DFT results

HSE06+D3(BJ)//r²SCAN+rVV10 gives an adsorbed zinc cluster of 2 atoms on clean α-Al2O3(0001) (most stable cluster geometry obtained, surface reaction not included) (remark: the same calculation in r2SCAN+rVV10 missed its lab check; a much lower form may have been missed) an Eb = (E_slab + n E_atom − E_cluster/slab)/n of 0.58 eV.
PBEsol predicts that a 2-atom Pt cluster on 4H-SiC(0001), with one H on each top Si atom (lowest form found, including any reaction with the surface) (remark: the same calculation in r2SCAN+rVV10 missed its lab check; it reacts with the surface, and a lower structure may well be missing; the program warned about an electronic state) has an Eb = (E_slab + n E_atom − E_cluster/slab)/n of 5.15 eV.
HSE06+D3(BJ)//r²SCAN+rVV10 predicts that Ir_6 cluster adsorbed on a freestanding MoS2 monolayer with a top-side S vacancy concentration of 1/16 (most stable cluster geometry obtained, surface reaction not included) (remark: the same calculation in r2SCAN+rVV10 missed its lab check) has an Eb = (E_slab + n E_atom − E_cluster/slab)/n of 4.98 eV.
rev-vdW-DF2 gives Sn_2 adsorbed on F-covered α-cristobalite SiO2(101) (4.9 F/nm²) (most stable cluster geometry obtained, surface reaction not included) (remark: the same calculation in r2SCAN+rVV10 missed its lab check; the program warned about an electronic state; the flat form isn't level) an Eb = (E_slab + n E_atom − E_cluster/slab)/n of 1.45 eV.
PBEsol predicts that a 6-atom Pt cluster on TiN(111) capped by 1 ML NH occupying the N sites of the following layer (most stable cluster geometry obtained, surface reaction not included) (remark: the same calculation in r2SCAN+rVV10 missed its lab check; a larger cell may hold a lower, longer shape; the program warned about an electronic state; an idealized termination) has an Eb = (E_slab + n E_atom − E_cluster/slab)/n of 4.33 eV.
HSE06+D3(BJ)//r²SCAN+rVV10 predicts that Ag_4 cluster on the bare buckled-dimer Si(100) surface in its p(2×2) cell (most stable cluster geometry obtained, surface reaction not included) (remark: the same calculation in r2SCAN+rVV10 missed its lab check; the program warned about an electronic state) has an Eb = (E_slab + n E_atom − E_cluster/slab)/n of 2.68 eV and an E_frag (2 + 2 atoms, fragments adsorbed) of 0.24 eV.
r²SCAN+rVV10 in VASP gives a 4-atom Ta cluster on Al(111) (lowest form found, unreacted with the surface) (remark: this method missed its lab check; rests on an intact structure that is metastable against reacting with the surface) an Eb = (E_slab + n E_atom − E_cluster/slab)/n of 6.14 eV.
rev-vdW-DF2 predicts that the m-HfO2(-111)-supported Ni_2 cluster (bare support) (most stable cluster geometry obtained, surface reaction not included) (remark: the same calculation in r2SCAN+rVV10 missed its lab check; the program warned about an electronic state) has an Eb = (E_slab + n E_atom − E_cluster/slab)/n of 2.85 eV.
PBEsol predicts that a 6-atom Pt cluster on Pt(111) (lowest form found, unreacted with the surface) (remark: the same calculation in r2SCAN+rVV10 missed its lab check; a larger cell may hold a lower, longer shape; the program warned about an electronic state) has an Eb = (E_slab + n E_atom − E_cluster/slab)/n of 5.68 eV.
PBEsol gives the clean distorted cubic TaN(100) surface with an adsorbed Pt_3 cluster (most stable cluster geometry obtained, surface reaction not included) (remark: the same calculation in r2SCAN+rVV10 missed its lab check; the program warned about an electronic state; a soft, vacancy-free slab, unlike the real crystal) an Eb = (E_slab + n E_atom − E_cluster/slab)/n of 5.70 eV.
rev-vdW-DF2 gives Nb4 cluster adsorbed on monolayer WSe2 (most stable cluster geometry obtained, surface reaction not included) (remark: the same calculation in r2SCAN+rVV10 missed its lab check; the program warned about an electronic state) an Eb = (E_slab + n E_atom − E_cluster/slab)/n of 4.45 eV.
rev-vdW-DF2 predicts that Ni2 cluster adsorbed on clean AlN(10-10) (most stable cluster geometry obtained, surface reaction not included) (remark: the same calculation in r2SCAN+rVV10 missed its lab check; the program warned about an electronic state) has an Eb = (E_slab + n E_atom − E_cluster/slab)/n of 3.50 eV.